Simulation summary

crystal & symmetry & functional & remark & enthalpy of formation [eV per atom] & experiment \\
\hline
VTi₂Si₂C₅ & P3m1 & r2SCAN & - & -0.17 & - \\
LaAg₅Se₄ & C2/m & PET-OMAD-S (machine-learned potential) & - & -0.48 & - \\
CsInS₂ & R3̄m & r2SCAN & - & -1.07 & - \\
TaVCo3Cu & R3m & AM05 & doubtful: it includes the strain energy of another functional's geometry & -0.07 & - \\
Sb₂O₅ & C2/c & TM & - & -1.49 & formation enthalpy = -971.9 kJ/mol, or -1.439 eV/atom (298 K) \\
Ti₂Co₄ZnAl & P4/mmm & SCAN & doubtful: it includes the strain energy of another functional's geometry & -0.42 & - \\
NbNi₇ & Fm3̄m & PBEsol & - & -0.10 & - \\
Sr₂Mg₂SiGe & P2₁/m & LAK & doubtful: it includes the strain energy of another functional's geometry & -0.47 & - \\